Simulation summary

Crystal  Symmetry  System  Functional  Remark  Result
wurtzite GaN  -  nearest-neighbor F_i–Mn_Ga pair, charge +1, spin 1, about Cs symmetry, nucleus: Ga with 4 N at 1.92 to 1.97 Å, 3.22 Å from the atom with the most spin, mean of 2 alike  DD-PBE0 on HSE06 geometries  may be spin-contaminated  quadrupole coupling eQVzz/h of ⁶⁹Ga 16.5 MHz; net spin on the atom (in its Voronoi cell) 0.005 electrons
hydrogen interstitial near the heterointerface of an amorphous ZrO2 film on amorphous Al2O3  -  site in a-ZrO2 at 1.6 Å from interface no. 2, bound to 1 O in the +1 state and to 2 Zr in the -1 state  HSE06  one site in one model; a metastable level; the H stays a proton, with its electrons on the stack's own atoms; its depth differs with its charge; this method missed its lab check; includes rebonding  vertical level above valence band of amorphous ZrO2 (charge -1 to 0) 0.29 eV; relaxation energy after the vertical transition (charge -1 to 0) 1.97 eV; mass-weighted displacement ΔQ between the charge states (0/-1) 8.7 amu^½ Å
alpha-Al2O3  R-3c  C on Al's site next to F on O's site, charge +1, spin 1/2, about C1 symmetry, nucleus: C with 3 O at 1.39 to 1.40 Å, part of the defect and with the most spin  r2SCAN on HSE06 geometries  in a test radical the isotropic part was over 25% off the all-electron value  isotropic ¹³C hyperfine coupling a 441 MHz; axial ¹³C hyperfine coupling b (A∥ = a + 2b) 83.8 MHz
Si2N2O  Cmc21  vanadium (V, which isn't a vacancy) on Si's site, charge 0, spin 1/2, about C1 symmetry, nucleus: V with 1 O at 1.75 Å and 3 N at 1.84 to 1.85 Å, part of the defect and with the most spin  HSE06  transition-metal guests' couplings missed their lab check; the orbital term is left out, and may be large  axial ⁵¹V hyperfine coupling b (A∥ = a + 2b) -92.8 MHz
TiSi2  Cmcm  S migration by the interstitial mechanism, on the way S takes a site of Si and pushes that atom out, in the fastest direction, along [001]  r2SCAN+rVV10 + harmonic transition-state theory on rescaled r2SCAN geometries and vibrations  not checked against measurements; an unconverged hop may be higher; most of the impurity would be trapped at vacancies, so a measured diffusivity would be lower  log10 of the diffusivity in m²/s (100 °C) -17.9; log10 of the diffusivity in m²/s (400 °C) -12.8; log10 of the diffusivity in m²/s (800 °C) -10.4; activation energy of diffusion (Arrhenius slope at 400 °C) 0.85 eV; log10 of the diffusion prefactor D0 in m²/s (400 °C) -6.5
HCHO* → CH2* + O* over Mo(110) carrying 1.1 PhMe/nm²  -  cell cross-section 1.75 nm^2  RPBE//rev-vdW-DF2  any barrier to entering the layer is left out  energy of the transition state relative to the gas-phase reactant -1.15 eV
carbon interstitial near the heterointerface of an amorphous Al2O3 film on amorphous InGaZn4O7  -  1.8 Å from interface 1 on the a-InGaZn4O7 side, q = +4: 3 O neighbours, q = 0: 1 O + 2 Zn neighbours  TASK  one site in one model; shallow levels aren't counted; its depth differs with its charge  stable charge with the Fermi level at the VBM of amorphous InGaZn4O7 4 e; stable charge with the Fermi level at the CBM of amorphous InGaZn4O7 2 e
OH-terminated anatase TiO2(001) with 4.7 terminal OH groups per nm²  -  reaction OH* + H2S → SH* + H2O (surface group's replacement), periodic surface cell, 1.28 nm²  r2SCAN+rVV10  -  Bader charge of the reacting Ti atom at the transition state 2.28 e; Bader charge of the reacting O atom at the transition state -1.22 e; Bader charge of the reacting S atom at the transition state -0.35 e; Bader charge of the reacting H atom at the transition state 0.39 e
amorphous solid Ru36Al54N10  -  amorphized by a melt-quench cycle  r2SCAN on PBEsol geometries  a learned potential made the glass  density of states at the Fermi level 0.41 states/(eV atom)
HfZrO4  Pc  nearest-neighbor W_Hf–Al_Hf pair, polar orthorhombic phase, Hf and Zr in alternate (001) planes, charge -1, spin 1, about C1 symmetry, nucleus: Al with 6 O at 1.89 to 2.13 Å, part of the defect, 3.72 Å from the atom with the most spin  HSE06  the isotropic part lacks core polarization  isotropic ²⁷Al hyperfine coupling a 4.01 MHz; axial ²⁷Al hyperfine coupling b (A∥ = a + 2b) 0.56 MHz
baddeleyite-type HfO2  -  nearest-neighbor Vac_O–Zr_Hf pair, charge +1, spin 1/2, on the O site with 3 Hf at a mean 2.08 Å, about C1 symmetry, nucleus: O with 4 Hf at 2.10 to 2.29 Å, 6.01 Å from the atom with the most spin  HSE06  -  isotropic ¹⁷O hyperfine coupling a -12.6 MHz; axial ¹⁷O hyperfine coupling b (A∥ = a + 2b) -1.38 MHz; quadrupole coupling eQVzz/h of ¹⁷O -1.05 MHz; field-gradient asymmetry η 0.49; net spin on the atom (in its Voronoi cell) 0.010 electrons; net s spin on the atom (in its PAW sphere) 0.001 electrons
amorphous indium zinc oxide with an atomic In:Zn ratio of 5:1  -  In atom (neighbours O at 2.05, 2.06, 2.15, 2.15 and 2.24 Å; nearest metal In at 3.20 Å; 2.44 Å from the defect) at an O vacancy (charge +2; the missing O was bonded to 2 In and 2 Zn; nearest metals Zn at 2.3 Å, In at 2.4 Å, In at 2.4 Å, Zn at 2.7 Å and In at 3.8 Å)  r2SCAN ΔSCF  not checked against measurements; a learned potential made the glass; without the cell's charged background, about 0.2 eV higher per unit of positive charge  core-level In 3d binding-energy shift (relative to its element's mean in the defect-free film) 0.43 eV
zircon-type HfSiO4  -  nearest-neighbor H_i–La_Hf pair, charge -1, spin 1/2, about C1 symmetry, nucleus: La with 8 O at 2.31 to 2.50 Å and 1 H at 2.62 Å, part of the defect, 2.62 Å from the atom with the most spin  r2SCAN on HSE06 geometries  this charge is never the stable one  net spin on the atom (in its Voronoi cell) -0.003 electrons
a-SiO2 with 4.1 surface OH sites per nm²  -  band of the torsion of OH bonded to Si (mixed with the motion of the slab's own bonds; skeletal bend at Si bonded to four O; the higher in wavenumber of 2 such; one mode per cell) at the reacting site after the step O-H* + SiMe3(OEt) → O-SiMe2(OEt)* + CH4, supercell cross-section 1.5 nm²  PBEsol  not checked against measurements; one small patch, and a learned potential made the glass; the product may have lower forms; less sure, as it couples to atoms that were held  infrared intensity (per cell, field normal to the surface) 0.3 km/mol
NbB2  P6/mmm  In diffusion via vacancies, occupying the Nb lattice site, associated with a missing Nb atom  optB86b-vdW on r2SCAN geometries  the same calculation in r2SCAN missed its lab check  activation energy of diffusion at a fixed vacancy concentration 5.34 eV
amorphous In-Ga-Zn-O (In:Ga:Zn = 2:3:1)  -  In atom (with a share of the trapped electrons; neighbours O at 2.16, 2.16, 2.26 and 2.54 Å; nearest metal Ga at 2.67 Å; 1.78 Å from the defect) at an O vacancy holding one H (charge -1; as H on metal; the missing O was bonded to 1 In and 2 Ga; nearest metals In at 1.8 Å, Ga at 1.8 Å, Ga at 2.4 Å, Zn at 2.8 Å and In at 2.9 Å)  r2SCAN  such values missed their lab check, which had only other elements; a learned potential made the glass; metals trap two of the electrons, and in HSE06 such forms are almost never as stable as charge +1  quadrupole coupling C_Q of ¹¹⁵In -392 MHz; field-gradient asymmetry η 0.36
Ga7AlAs8  F-43m  Ta_Al defect, ordered phase of the alloy  HSE06  a charge may not be stable  highest stable charge 2 e
wurtzite AlN  P6_3mc  nearest-neighbor Zn_Al–Ge_Al pair, lowest-energy configuration for each charge state  r2SCAN  not checked against measurements  relaxation volume (charge +1, Fermi level at the valence band top) 4.0 Å³; relaxation volume (charge +1, Fermi level at the conduction band bottom) 10.7 Å³; slope of the formation energy with tensile biaxial strain in the (001) plane (charge +1, Fermi level at the valence band top) -26 meV/%; slope of the formation energy with tensile strain under uniaxial stress along [100] (charge +1, Fermi level at the valence band top, minimum over orientations) -11 meV/%; slope of the formation energy with tensile strain under uniaxial stress along [100] (charge +1, Fermi level at the valence band top, maximum over orientations) -7 meV/%
adsorbed WCl5 on tetragonal WSi2(112) (Si termination, 5.6 I/nm² preadsorbed)  -  cell cross-section 1.24 nm^2  RPBE//rev-vdW-DF2  the same calculation in rev-vdW-DF2 missed its lab check on clean surfaces; the surface itself rearranges; the layer rearranges into a higher form than its reference, and a lower one may exist; the layer has a lower arrangement that the search missed; may include a further rebuilding of the surface; it binds differently on the clean surface  change in adsorption energy from the clean surface (positive if weaker) 2.70 eV
Si(001)/SiO2/HfO2 stack  -  O atom (bonded to 1 Si at 1.57 Å and 1 Hf at 1.99 Å with an angle of 127°; 2.5 Å from the defect's centre; 0.3 Å into the amorphous HfO2 from the SiO2/HfO2 interface nearest the channel's upper face) at an O vacancy (charge 0; 2.7 Å into the amorphous HfO2 from the SiO2/HfO2 interface nearest the channel's upper face) in a stack  HSE06 ΔSCF  atoms' shifts narrowly missed their lab check; one small model of the interface  core-level O 1s binding-energy shift (relative to the same atom without the defect) 0.03 eV
solid Fe(C5Me5)(C4H4N) (C4H4N has SMILES c1cc[n-]c1)  -  molecular crystal, space group P21/c, 4 formula units per primitive cell, an ordered model of a disordered crystal  rev-vdW-DF2  this method missed its lab check on differences between like compounds; probably too high, as the crystal has no thermal expansion or disorder  sublimation entropy at 298 K and 1 bar 211 J/(mol K)
a Ga dangling bond (backed by two As and one O) near the interface of Al2O3 on cation-terminated In0.5Ga0.5As(001)  -  0.5 Å into the In0.5Ga0.5As from interface 1, the upper cation-terminated (001) face of In0.5Ga0.5As against Al2O3, total charge 0, reaction: among the atoms of Ga-H + HCl, a step that breaks Cl-H and forms In-Cl, Al-O and H-H  HSE06  one path at one site in one model; the H2 is bound to the site; an end point may not be fully relaxed; the products have a lower arrangement; not checked against measurements  energy of the final state relative to the neutral passivated site alone and HCl in the gas 0.26 eV
amorphous indium zinc oxide with an atomic In:Zn ratio of 1:3  -  O atom (neighbours In at 2.16 Å (which has 5 O), In at 2.21 Å (5 O), In at 2.32 Å (5 O), Zn at 2.48 Å (5 O); 1.65 Å from the defect) at an O vacancy (charge +2; the missing O was bonded to 3 In and 1 Zn; nearest metals In at 2.0 Å, Zn at 2.3 Å, In at 2.4 Å, In at 2.7 Å and In at 3.5 Å), broadened by 1 eV, energy scale aligned to the experimental peak of ZnO  LAK with a full core hole on r2SCAN geometries  not checked against measurements; a learned potential made the glass; includes a lasting rearrangement of the glass  peak cross-section of the O K-edge absorption (1st of 3 peaks) 0.89 Mb; peak cross-section of the O K-edge absorption (2nd of 3 peaks) 0.77 Mb; peak cross-section of the O K-edge absorption (3rd of 3 peaks) 0.71 Mb
diamond cubic Si  -  nearest-neighbor Se_Si–Pt_Si pair, net magnetization 0 μB (q = +2), 1 μB (q = +1)  r2SCAN  from an extrapolated curve; such barriers missed their lab check, and real ones can be far lower  classical capture barrier from the configuration-coordinate curves (electron capture at charge +2) 2.06 eV